Computed values

formula; method; max. Al-F bond length (adsorbate) [Å]
Al(N(CH3)2)F2 bound to the Al termination of γ-TiAl(110); rev-vdW-DF2; 1.85